First-principles data

According to optB88-vdW, monoclinic NbAg₃Au (Cm, No. 8) (remark: doubtful: it includes the strain energy of another functional's geometry) has an energy of mixing from NbAu4 and NbAg4 in the I4/m structure of -40.41 meV/atom.